{"formula": "LaCoN (lanthanum cobalt nitride)", "sg": "#131", "xc": "r2SCAN", "largest atomic moment [μB]": 1.41, "magnetisation [T]": 0.00, "size of the spin polarisation at Fermi level [%]": 0.00, "lead of parallel spins over the best other order [meV per magnetic atom]": -8}
{"formula": "GdCu₃O₃ (gadolinium copper oxide)", "sg": "#13", "xc": "r2SCAN+rVV10", "largest atomic moment [μB]": 6.84, "magnetisation [T]": 0.00, "lead of parallel spins over the best other order [meV per magnetic atom]": -5}
{"formula": "ZrV₂O₅ (zirconium vanadium oxide)", "sg": "#26", "xc": "r2SCAN+U", "largest atomic moment [μB]": 1.53, "magnetisation [T]": 0.00, "lead of parallel spins over the best other order [meV per magnetic atom]": -2.2}
{"formula": "Co₂B₆O₉ClF₂(NO₃)", "sg": "#143", "xc": "r2SCAN+U+rVV10", "remark": "the magnetic order is undecided", "largest atomic moment [μB]": 2.65, "magnetisation [T]": 0.28, "lead of parallel spins over the best other order [meV per magnetic atom]": 0.0}
{"formula": "Ni(BF₄)F₂", "sg": "#166", "xc": "r2SCAN+U", "largest atomic moment [μB]": 2.20, "magnetisation [T]": 0.00}
{"formula": "Ca₂Mn₂As₂PH", "sg": "#63", "xc": "r2SCAN", "largest atomic moment [μB]": 4.03, "magnetisation [T]": 0.00, "lead of parallel spins over the best other order [meV per magnetic atom]": -326}
{"formula": "FeScSb₂O₆", "sg": "#14", "xc": "r2SCAN+U+rVV10", "largest atomic moment [μB]": 3.89, "magnetisation [T]": 0.00, "lead of parallel spins over the best other order [meV per magnetic atom]": -181}
{"formula": "Ti-Mo-Cr compound Ti₂MoCr", "sg": "#12", "xc": "r2SCAN", "largest atomic moment [μB]": 2.66, "magnetisation [T]": 0.00, "size of the spin polarisation at Fermi level [%]": 0.00, "lead of parallel spins over the best other order [meV per magnetic atom]": -249}
{"formula": "HfFe₉Ge₄Si₂Bi", "sg": "#160", "xc": "r2SCAN", "largest atomic moment [μB]": 2.69, "magnetisation [T]": 0.39, "size of the spin polarisation at Fermi level [%]": 21, "lead of parallel spins over the best other order [meV per magnetic atom]": -33}
{"formula": "Sr₂NbMoO₆ (strontium niobium molybdenum oxide)", "sg": "#124", "xc": "r2SCAN", "largest atomic moment [μB]": 1.21, "magnetisation [T]": 0.00, "lead of parallel spins over the best other order [meV per magnetic atom]": -286}
{"formula": "Ba₅CAs₂", "sg": "#2", "xc": "r2SCAN", "remark": "the magnetic order is undecided", "largest atomic moment [μB]": 0.07, "magnetisation [T]": 0.00, "size of the spin polarisation at Fermi level [%]": 0.00}
{"formula": "V-Cu-Zn compound VCu₂Zn", "sg": "#51", "xc": "r2SCAN", "largest atomic moment [μB]": 0.56, "magnetisation [T]": 0.00, "size of the spin polarisation at Fermi level [%]": 0.00}